{"compound": "Sc2MoO6", "space_group": "#136", "system": "neutral Sc monovacancy, 36-atom cell", "method": "DD-r2SCANH", "calculated E_LUMO − E_HOMO [eV]": 2.410, "net magnetic moment of the simulation cell (spin only) [μB]": 1, "highest spin moment of any atom [μB]": 0.977}
{"compound": "MgBiO3", "space_group": "#146", "system": "Mg-site Be (site 1 of 2), 1 in 8", "method": "DFT-PBEsol", "calculated E_LUMO − E_HOMO [eV]": 0.787}
{"compound": "anti-ReO3 Cu3N", "system": "Cu-site As, 16.7% As", "method": "AM05", "calculated E_LUMO − E_HOMO [eV]": 0.000}
{"compound": "SnSi13", "space_group": "I-4m2", "system": "neutral Si vacancy (site 3 of 7), 28-atom cell", "method": "hybrid DFT (HSE06)", "calculated E_LUMO − E_HOMO [eV]": 0.000}
{"compound": "Sn3Ge12Si", "space_group": "P3m1", "method": "hybrid DFT (HSE06)", "calculated E_LUMO − E_HOMO [eV]": 0.071}
{"compound": "Ca2GaGeAs", "space_group": "#11", "system": "Ge-site Sb, 1 in 6", "method": "r2SCAN+rVV10", "calculated E_LUMO − E_HOMO [eV]": 0.000}
{"compound": "KSnF3", "space_group": "#148", "system": "F-site O, 8.33% O", "method": "DD-r2SCANH", "calculated E_LUMO − E_HOMO [eV]": 4.180, "net magnetic moment of the simulation cell (spin only) [μB]": 1, "highest spin moment of any atom [μB]": 0.194}
{"compound": "Mg3MnO4", "space_group": "#65", "system": "Mn-site Fe, 1 in 8", "method": "DFT-PBEsol", "calculated E_LUMO − E_HOMO [eV]": 0.253}
{"compound": "La3CrAlS7", "space_group": "P63", "method": "hybrid DFT (HSE06)", "calculated E_LUMO − E_HOMO [eV]": 1.812, "highest spin moment of any atom [μB]": 3.598}
{"compound": "AgCuHgGeTe4", "space_group": "#82", "system": "neutral Ag monovacancy, 32-atom cell", "method": "DFT (LDA)", "calculated E_LUMO − E_HOMO [eV]": 0.000}
{"compound": "AgIn3Sb2Te2", "space_group": "P-4m2", "system": "neutral In-on-Te antisite, 32-atom cell", "method": "DFT-PBEsol", "calculated E_LUMO − E_HOMO [eV]": 0.000}
{"compound": "LiZn2GaO4", "space_group": "I-42m", "system": "neutral Li-on-Zn antisite, 32-atom cell", "method": "DD-r2SCANH", "calculated E_LUMO − E_HOMO [eV]": 0.000, "net magnetic moment of the simulation cell (spin only) [μB]": 1, "highest spin moment of any atom [μB]": 0.218}
{"compound": "RuAl2", "space_group": "#139", "system": "Al-site Be, 1 in 18", "method": "DFT (r2SCAN)", "calculated E_LUMO − E_HOMO [eV]": 0.000}
{"compound": "MgFeF4", "space_group": "C2/c", "system": "Cl substituting for F (next to 1 Fe and 2 Mg), 1 in 16", "method": "M05-2X", "calculated E_LUMO − E_HOMO [eV]": 8.270, "net magnetic moment of the simulation cell (spin only) [μB]": 16, "highest spin moment of any atom [μB]": 3.776}
{"compound": "InGa2AsSb2", "space_group": "#6", "method": "BEEF-vdW", "calculated E_LUMO − E_HOMO [eV]": 0.000}
{"compound": "Ga5AlN4As2", "space_group": "Cm", "method": "DFT (LDA)", "calculated E_LUMO − E_HOMO [eV]": 0.000}